{"formula": "BaSrSe₂O₆", "sg": "No. 148", "xc": "SevenNet-0+D3(BJ) (machine-learned potential)", "frequency of the lowest Γ-point optical mode (negative values denote imaginary frequencies) [1/cm]": 70.35}
{"formula": "MgCdZn₂", "sg": "No. 139", "xc": "PET-MAD-S 1.6 (machine-learned potential)", "frequency of the lowest Γ-point optical mode (negative values denote imaginary frequencies) [1/cm]": 92.17}
{"formula": "Hf₂V₃Pt", "sg": "No. 166", "case": "+1.5% uniaxial strain along [0001]", "xc": "HSEsol+SOC", "atomic volume [Å^3/atom]": 15.8}
{"formula": "Ti3Ru", "sg": "Cmcm", "xc": "DFT (r2SCAN)", "formation energy [eV/atom]": -0.40}